DFT results

According to PBEsol, CuLuO2 (R-3m) has a V/N of 14.4 Å^3/atom.
According to HSE06, W3CAs (Cmcm) has a V/N of 13.5 Å^3/atom.
At the r2SCAN level, MgCuAgZn6 (Cm) (+1.5% biaxial strain in the (010) plane) shows a V/N of 14.7 Å^3/atom.
At the rigid-ion Morse (force field) level, Zr3Sr4O10 (I4/mmm) shows a V/N of 15.0 Å^3/atom.
At the r2SCAN level, PbMn2Cl6 (P-31m) (+2% uniaxial strain along [0001]) shows a V/N of 25.8 Å^3/atom.
At the SevenNet-l3i5+D3(BJ) (machine-learned potential) level, H2AlCl5 (P1) shows a V/N of 23.1 Å^3/atom.
At the HSE06 level, CsBrCl2 (P63/mmc) (+1% biaxial strain in the (0001) plane) shows a V/N of 52.4 Å^3/atom.
According to SevenNet-l3i5+D3(BJ) (machine-learned potential), Ta3SBr7 (Cm) has a V/N of 24.7 Å^3/atom.
According to r2SCAN, CrZr2HfN4 (C2) has a V/N of 11.3 Å^3/atom.
At the SevenNet-l3i5 (machine-learned potential) level, RuLu2LiO6 (C2/m) shows a V/N of 11.7 Å^3/atom.
According to PBEsol, InCdLiTe2Se (Cm) has a V/N of 30.5 Å^3/atom.
At the PET-OMAD-S (machine-learned potential) level, Si5NbAl2C4 (P3m1) shows a V/N of 11.2 Å^3/atom.
At the PBEsol level, TaNbRuCo3 (R3m) (+2.4% biaxial strain in the (11-20) plane) shows a V/N of 13.3 Å^3/atom.
According to PBEsol, Pt6TiIn (P4/mmm) has a V/N of 15.4 Å^3/atom.
According to PBEsol, AlB4NP4 (R3m) (pressure: 5 GPa) has a V/N of 11.2 Å^3/atom.
At the PBEsol level, ZnCu2CrN (P4/mmm) (under biaxial strain of -4.5% in the (001) plane) shows a V/N of 10.6 Å^3/atom.
According to r2SCAN, Mn8VW3 (P3m1) (under biaxial strain of +2.4% in the (0001) plane) has a V/N of 12.3 Å^3/atom.
According to EAM (force field), NiCo2Fe5 (I4/mmm) has a V/N of 11.5 Å^3/atom.
According to PBEsol, Ag8Ni (I4/mmm) has a V/N of 15.9 Å^3/atom.
At the PBEsol level, ordered HfIrCoIn0.5Ga0.5 (P-4m2) (under biaxial strain of -1% in the (001) plane) shows a V/N of 15.1 Å^3/atom.
According to HSE06, wurtsalt ZnZrN2 (P3m1) has a V/N of 12.2 Å^3/atom.
According to rev-vdW-DF2, Sn5MgO6 (P4mm) (under biaxial strain of -2% in the (001) plane) has a V/N of 17.6 Å^3/atom.
According to MACE-MPA-0 (machine-learned potential), BiSn2AgNi3 (Cm) has a V/N of 18.4 Å^3/atom.
According to HSE06+D3, ordered BiSbS0.5Te2.5 (R3m) (+2% [11-20] uniaxial strain) has a V/N of 32.1 Å^3/atom.